MoOBr/Mo(110) adsorption system by rev-vdW-DF2 => change in zero-point vibrational energy (ZPVE) upon adsorption 0.04 eV, net charge of the adsorbed species by Bader analysis -1.16 e, work function change upon adsorption at one adsorbate per 1.12 nm² -0.24 eV, highest harmonic wavenumber of the adsorbate 461 cm-1
HCHO/Ru(0001) adsorption system by rev-vdW-DF2 => change in zero-point vibrational energy (ZPVE) upon adsorption 0.07 eV, net charge of the adsorbed species by Bader analysis -0.59 e, work function change upon adsorption at one adsorbate per 1.02 nm² -0.17 eV, highest harmonic wavenumber of the adsorbate 2971 cm-1
SiH$_2$F$_2$ adsorbed on Si-terminated t-MoSi$_2$(112) by rev-vdW-DF2 => change in zero-point vibrational energy (ZPVE) upon adsorption 0.01 eV, net charge of the adsorbed species by Bader analysis -0.05 e, work function change upon adsorption at one adsorbate per 1.24 nm² 0.28 eV, highest harmonic wavenumber of the adsorbate 2210 cm-1